Simulation summary

## CaGaH5 (F-43m)
PBEsol+D3 results
hole mass (harmonic mean over directions): 0.573 m_e

## Ge2 Se3 Sn2 Te1 (Pm)
rVV10 results
hole mass (harmonic mean over directions): 0.333 m_e
shear modulus (Hill average): 14.34 GPa
Young's modulus (Hill average): 36.45 GPa
Poisson's ratio (Hill average): 0.271

## LiScC (F-43m)
DFT-r2SCAN results
hole mass (harmonic mean over directions): 1.020 m_e

## Li1 N3 (R-3m)
DFT (LDA) results
remark: doubtful
hole mass (harmonic mean over directions): 1.889 m_e

## Ca2SnSe2S (Imm2)
TASK results
hole mass (harmonic mean over directions): 0.273 m_e

## Br2 Cl1 H3 I3 K3 (P1)
DFT-r2SCAN results
remark: doubtful
hole mass (harmonic mean over directions): 1.524 m_e

## Mg1 S6 Sr5 (C2/m)
DFT-PBEsol results
hole mass (harmonic mean over directions): 0.500 m_e
shear modulus (Hill average): 34.10 GPa
Young's modulus (Hill average): 84.86 GPa
Poisson's ratio (Hill average): 0.244
longitudinal speed of sound in a polycrystal: 5.283 km/s

## Na1 P1 S2 (R3m)
TASK results
hole mass (harmonic mean over directions): 0.679 m_e